Calculations on Sb2S2Te (Cm) with GAM yield a calculated E_gap of 0.66 eV.
Calculations on ZrGaTl2 (#139) with HSE06 yield an elastic-constant Debye temperature TD of 246.2 K.
Calculations on NaRbTeSe (#156) with HSE06 yield a ΔEf of -0.83 eV atom⁻¹.
With AFQMC, we obtain for Ba2H3Cl (#164) a cohesive energy per atom of 3.263 eV atom⁻¹.
Calculations on Ca4Ag3AuSb4 (Imm2) with mBEEF yield a ΔEf of -0.84 eV atom⁻¹.
Calculations on sodium gallate (#166) with HSE06 yield a calculated E_gap of 2.58 eV.
With vdW-DF-cx, we obtain for Mg4Zn3CdIn4 (P-43m) (remark: doubtful: it includes the strain energy of another functional's geometry) a ΔEf of 0.02 eV atom⁻¹.
With r2SCAN, we obtain for BaAgGa3 (#107) (+0.8% biaxial strain parallel to (001)) a cell volume per atom of 23.2 Å³/atom.
With r2SCAN, we obtain for Cs2PdC2 (#164) a calculated E_gap of 1.84 eV.
With PBEsol, we obtain for BaGeTeO6 (#188) a static εr of 9.8.
Calculations on WRhNi4 (#216) with SevenNet-0 (machine-learned potential) yield a lowest q = 0 optical phonon frequency ν_opt (minus sign if imaginary) of -63.40 cm⁻¹.
Calculations on NaAgHgSiSeTe3 (#1) with SG4 yield a cell volume per atom of 28.8 Å³/atom.